Calculated properties

electron-impact fragmentation of CF3CF2CHF2 gas into the cation CHF2CFCF3⁺ and the atomic anion F⁻, parent molecule: 1,1,1,2,2,3,3-heptafluoropropane
functional: ωB97M-V//ωB97X-D3(BJ)
remark: not checked against measurements
thermochemical threshold energy at 0 K: 11.29 eV

the gas-phase dissociative electron attachment e⁻ + PtCl2(CO) → PtCl2⁻ + CO
functional: ωB97M-V//ωB97X-D3(BJ)
remark: not checked against measurements
thermochemical threshold energy at 0 K: -2.13 eV

the gas-phase dissociative electron attachment e⁻ + RuCpCl(CO) → RuCp(CO) + Cl⁻
functional: r²SCAN-D4//ωB97X-D3(BJ)
remark: not checked against measurements
thermochemical threshold energy at 0 K: 0.57 eV

the gas-phase dissociative electron attachment e⁻ + WO2(OMe)2 → WO(OMe)2⁻ + O
functional: B2GP-PLYP-D3(BJ)//ωB97X-D3(BJ)
remark: not checked against measurements
thermochemical threshold energy at 0 K: 6.68 eV